Within PET-MAD-S 1.6 (machine-learned potential), trigonal ordered Hg₀.₅Zn₀.₅S (P3m1) is found to have a C44 of 17.30 GPa.
Within GGA-PBE, GaAl2AsSb2 (P3m1) is found to have a C44 of 28.09 GPa, a νH of 0.249, a Vickers hardness (empirical model) of 4.737 GPa, an aggregate compressional wave velocity VP of 4.620 km s⁻¹, a transverse wave speed cT in a polycrystalline solid of 2.672 km s⁻¹ and an elastic-constant Debye temperature TD of 291.3 K.
Zr2VN3 (P-3m1) was studied in PET-OMat-S (machine-learned potential), where its C44 equals 161.3 GPa and its νH equals 0.275.
Ti4CdAlC2 (P-6m2) was studied in PET-OMat-S (machine-learned potential), where its C44 equals 54.25 GPa.
Within EAM (force field), trigonal CoPtNi (P3m1) is found to have a C44 of 53.78 GPa, a νH of 0.360, an aggregate compressional wave velocity VP of 4.316 km s⁻¹, a transverse wave speed cT in a polycrystalline solid of 2.019 km s⁻¹ and an elastic-constant Debye temperature TD of 293.9 K.
Within PET-OMAD-S (machine-learned potential), trigonal In₂AlP₂As (P3m1) is found to have a C44 of 26.15 GPa.
Within RPBE, hexagonal Ca₃Ag₃As₂P (P6̄2m) (remark: doubtful) is found to have a C44 of 36.76 GPa, a νH of 0.239, an aggregate compressional wave velocity VP of 4.492 km s⁻¹, a transverse wave speed cT in a polycrystalline solid of 2.632 km s⁻¹ and an elastic-constant Debye temperature TD of 308.5 K.
trigonal HfTi₄VN₆ (P3m1) was studied in GFN1-xTB (tight binding), where its C44 equals 104.7 GPa and its νH equals 0.294.
rhombohedral AgInTe₂ (R3m) was studied in PET-OMat-S (machine-learned potential), where its C44 equals 8.36 GPa.
tetragonal RuCuAl₄ (I422) was studied in PET-OMAD-S (machine-learned potential), where its C44 equals 42.34 GPa.
Within PET-MAD-S 1.6 (machine-learned potential), trigonal TaNbN (P31m) is found to have a C44 of 115.4 GPa, a νH of 0.313, an aggregate compressional wave velocity VP of 5.502 km s⁻¹, a transverse wave speed cT in a polycrystalline solid of 2.872 km s⁻¹ and an elastic-constant Debye temperature TD of 402.5 K.
tetragonal Ca₂TiRuO₆ (P4/mmm) was studied in SevenNet-l3i5 (machine-learned potential), where its C44 equals 62.06 GPa, its highest Γ-point phonon frequency of the simulation cell equals 815.2 1/cm, its νH equals 0.318, its aggregate compressional wave velocity VP equals 7.791 km s⁻¹, its transverse wave speed cT in a polycrystalline solid equals 4.025 km s⁻¹ and its elastic-constant Debye temperature TD equals 587.8 K.